Within optB88-vdW, BaCrSb2 (space group I4/mmm) is found to have an electronic density of states near the Fermi level (within about 0.2 eV) of 0.757 states/eV per atom and a largest on-site spin moment of 3.304 Bohr magnetons.
Within r2SCAN, ThRh2Si2 (space group I4/mmm) (+1.2% biaxial strain in the (100) plane) is found to have an electronic density of states near the Fermi level (within about 0.2 eV) of 0.499 states/eV per atom, an elastic strain energy of 4.269 meV per atom and a mean in-plane stress (negative in compression) of 3.292 GPa.
Within PBEsol, Mo6RuNi (space group Pm-3) (-1.5% uniaxial strain along [001]) is found to have an electronic density of states near the Fermi level (within about 0.2 eV) of 1.268 states/eV per atom, an elastic strain energy of 4.573 meV per atom and a longitudinal stress in uniaxial tension (+) or compression (−) of -6.619 GPa.
Ba2FeTaO6 (space group P4/mmm) (at 9 GPa) was studied in PBEsol, where its electronic density of states near the Fermi level (within about 0.2 eV) equals 0.262 states/eV per atom, its spin polarization ratio near the Fermi energy equals -39.19 % and its largest on-site spin moment equals 2.953 Bohr magnetons.
TiHfCN (space group R3m) was studied in PBEsol, where its electronic density of states near the Fermi level (within about 0.2 eV) equals 0.297 states/eV per atom and its mean Fermi speed equals 6.706 10⁵ m/s.
HfTa3 (space group Cmmm) was studied in PBE, where its electronic density of states near the Fermi level (within about 0.2 eV) equals 1.472 states/eV per atom.
GeBiSbTe4 (space group R3m) (+2% biaxial strain in the (0001) plane) was studied in PBEsol (remark: doubtful), where its electronic density of states near the Fermi level (within about 0.2 eV) equals 0.270 states/eV per atom.
Within PBEsol, ordered Ta0.5Nb0.5C (space group P4/mmm) is found to have an electronic density of states near the Fermi level (within about 0.2 eV) of 0.335 states/eV per atom and a mean Fermi speed of 8.674 10⁵ m/s.